Simulation summary

a single Mo adatom on Mo(110) with Cu in a quarter of its top layer / transition-state theory on r²SCAN+rVV10 (remark: not checked against measurements; the added element's arrangement is assumed; the prefactor is assumed, and may be tenfold off) / Γex per path for adatom exchange with a surface atom at 25 °C 1.6e-07 s⁻¹ / Γex per path for adatom exchange with a surface atom at 100 °C 0.0011 s⁻¹ / Γex per path for adatom exchange with a surface atom at 250 °C 26 s⁻¹ / Γex per path for adatom exchange with a surface atom at 400 °C 6900 s⁻¹
single copper adatom on copper (100) with tungsten on a quarter of the top-layer lattice sites / transition-state theory on r²SCAN+rVV10 with PBEsol's prefactor (remark: not checked against measurements; the added element's arrangement is assumed; the prefactor is assumed, and may be tenfold off) / Γex per path for adatom exchange with a surface atom at 25 °C 2300 s⁻¹ / Γex per path for adatom exchange with a surface atom at 100 °C 160000 s⁻¹ / Γex per path for adatom exchange with a surface atom at 250 °C 2.1e+07 s⁻¹ / Γex per path for adatom exchange with a surface atom at 400 °C 3.1e+08 s⁻¹
isolated Cu adatom on one Ag layer pseudomorphic with W(110) / transition-state theory on PBEsol with r²SCAN+rVV10's prefactor (remark: not checked against measurements; the clean slab's structure differs between functionals; the added element's arrangement is assumed; the prefactor is assumed, and may be tenfold off) / Γex per path for adatom exchange with a surface atom at 25 °C 0.00050 s⁻¹ / Γex per path for adatom exchange with a surface atom at 100 °C 0.70 s⁻¹ / Γex per path for adatom exchange with a surface atom at 250 °C 2700 s⁻¹ / Γex per path for adatom exchange with a surface atom at 400 °C 260000 s⁻¹